A Cl-on-S substitution in Cu2ZnSnSSe3 in P1 (1/4 substitution) was studied in PBEsol, where its theoretical largest energy gap near the Fermi level equals 0.200 eV and its theoretical HOMO-LUMO gap equals 0.000 eV. In experiments on Cu2ZnSn(S0.25Se0.75)4 (alloy, kesterite, I-4), the optical gap is 1.1 eV (film, solar cell absorber, S/(S+Se) ratio by EDS, external quantum efficiency).

Within HSE06, Nb substituting for V (4-fold site) in Sc2VO5 in I-4 (1 in 5) (remark: doubtful) is found to have a theoretical largest energy gap near the Fermi level of 1.841 eV.

Within HSE06, a Ti-on-Al substitution in Sr3Al2P4 in C2/c (25% Ti doping) (remark: doubtful) is found to have a theoretical largest energy gap near the Fermi level of 1.003 eV.

Within HSE12s, bridgmanite (MgSiO3) in Pnma is found to have a theoretical largest energy gap near the Fermi level of 8.865 eV and a theoretical HOMO-LUMO gap of 8.865 eV. In the lab, MgSiO3 (enstatite, Pbca) shows a band gap of 8.8 eV (300 K, normal-incidence specular reflectance).

Within DD-r²SCANH, a Ga-on-Sc substitution in Sc6TeO12 in R-3 (1/12 substitution) is found to have a theoretical largest energy gap near the Fermi level of 6.327 eV and a theoretical HOMO-LUMO gap of 6.327 eV.

Within HSE06, neutral antisite Se on the S sublattice (site 1 of 2) in Cd2Zn2S3Se in Amm2 (32-atom simulation cell) is found to have a theoretical largest energy gap near the Fermi level of 2.101 eV and a theoretical HOMO-LUMO gap of 2.101 eV.

Hg substituting for Ag in La2AgP2O in C2/m (1 in 6) was studied in HSE06, where its theoretical largest energy gap near the Fermi level equals 0.463 eV and its theoretical HOMO-LUMO gap equals 0.000 eV.

Cu4Zn2Sn2TeS5Se2 in P1 (two widely spaced dopants) was studied in r2SCAN, where its theoretical largest energy gap near the Fermi level equals 0.324 eV and its theoretical HOMO-LUMO gap equals 0.324 eV.

A Si-on-Al substitution (next to 3 As and 1 P) in Ga4Al2P5As in P3m1 (1/6 substitution) was studied in r2SCAN, where its theoretical largest energy gap near the Fermi level equals 1.558 eV and its theoretical HOMO-LUMO gap equals 0.000 eV.

A Nb-on-Ti substitution in Cs2TiP2 in Ibam (1/6 substitution) was studied in HSEsol, where its theoretical largest energy gap near the Fermi level equals 0.475 eV, its theoretical HOMO-LUMO gap equals 0.475 eV, its net spin magnetisation per cell equals 1 μ_B and its largest atomic spin magnetic moment equals 0.314 μ_B.

A Si-on-Al substitution (site 1 of 2) in Ga2AlP3 in Pm (1/4 substitution) was studied in HSE06, where its theoretical largest energy gap near the Fermi level equals 1.889 eV and its theoretical HOMO-LUMO gap equals 0.000 eV.

A Ge-on-Si substitution in ZnIn2SiO6 in R-3 (1/4 substitution) was studied in DD-RSH-CAM, where its theoretical largest energy gap near the Fermi level equals 4.357 eV and its theoretical HOMO-LUMO gap equals 4.357 eV.

A Si-on-P substitution in InAl4PAs4 in Cm (1/5 substitution) was studied in HSE06, where its theoretical largest energy gap near the Fermi level equals 1.873 eV and its theoretical HOMO-LUMO gap equals 0.000 eV.

A Pb-on-Cd substitution (site 4 of 4) in MgCd4S3Se2 in Cm (1/16 substitution) was studied in r2SCAN, where its theoretical largest energy gap near the Fermi level equals 1.361 eV and its theoretical HOMO-LUMO gap equals 1.361 eV.

Within GW (G0W0 from r²SCAN), a neutral Se interstitial in HgZn5SeTe5 in Cm (36-atom simulation cell) is found to have a theoretical largest energy gap near the Fermi level of 1.806 eV and a theoretical HOMO-LUMO gap of 1.806 eV.

Within PBEsol, Hf substituting for In in MgInAlTe4 in I-4 (1 in 5) is found to have a theoretical largest energy gap near the Fermi level of 1.332 eV and a theoretical HOMO-LUMO gap of 0.000 eV.

Within HSE06+D3(BJ), a Ga-on-Ge substitution (site 2 of 2) in GeNO2 in Pm (1/8 substitution) is found to have a theoretical largest energy gap near the Fermi level of 3.841 eV, a theoretical HOMO-LUMO gap of 0.688 eV, a net spin magnetisation per cell of 1 μ_B and a largest atomic spin magnetic moment of 0.629 μ_B.

A P-on-In substitution in wolframite-type indium orthovanadate (1/4 substitution) was studied in evGW0@r²SCAN, where its theoretical largest energy gap near the Fermi level equals 2.453 eV and its theoretical HOMO-LUMO gap equals 1.707 eV.

A neutral Ar interstitial in HgCrF6 in R-3 (32-atom cell) was studied in HSE06 (remark: doubtful), where its theoretical largest energy gap near the Fermi level equals 2.852 eV.

A Tc-on-Re substitution in Li5ReN4 in Pmmn (1/4 substitution) was studied in HSE06, where its theoretical largest energy gap near the Fermi level equals 3.710 eV and its theoretical HOMO-LUMO gap equals 3.710 eV.

Within r²SCAN+D3(BJ), Zn substituting for Cu in Pt2CuS4 in P2/m (1 in 4) is found to have a theoretical largest energy gap near the Fermi level of 0.354 eV and a theoretical HOMO-LUMO gap of 0.000 eV.

Within r2SCAN, Te substituting for Zn in wurtzite ZnO in P63mc (12.5% Te) (remark: doubtful) is found to have a theoretical largest energy gap near the Fermi level of 0.944 eV. Measurements on undoped ZnO (P63mc) find a band gap of 3.3 eV (298 K).

Within PBE0-1/3, SrCu3O4 in Cmmm (remark: doubtful) is found to have a theoretical largest energy gap near the Fermi level of 4.801 eV, a theoretical HOMO-LUMO gap of 4.801 eV and a largest atomic spin magnetic moment of 0.700 μ_B.

Neutral antisite Ga on the N sublattice in InGaAl2N4 in I-42m (40-atom simulation cell) was studied in AM05, where its theoretical largest energy gap near the Fermi level equals 1.238 eV and its theoretical HOMO-LUMO gap equals 0.511 eV.